Computed values

HSE06 hybrid DFT predicts that Cs3SO4H (No. 215) has a computed band-gap energy of 3.85 eV. HSE06+D3(BJ) gives TiTe3 (titanium tritelluride) (No. 11) (at 2 GPa) a computed band-gap energy of 0.00 eV. HSE06 hybrid DFT gives CaCu2SiS4 (No. 121) (on the lattice of SrCu2SiS4) a computed band-gap energy of 2.67 eV. HISS+SOC gives Cs3AuI2 (No. 139) (on the lattice of Rb3AuI2) a computed band-gap energy of 3.21 eV. HISS gives Sc2Ni2GeSi (P-6m2) a computed band-gap energy of 0.00 eV. r2SCAN+SOC predicts that LiRh2Al (Fm-3m) has a computed band-gap energy of 0.00 eV. HISS predicts that Zr5MoSi4 (No. 83) has a computed band-gap energy of 0.00 eV. HISS+SOC gives InGa3Al2Sb6 (No. 8) a computed band-gap energy of 0.95 eV.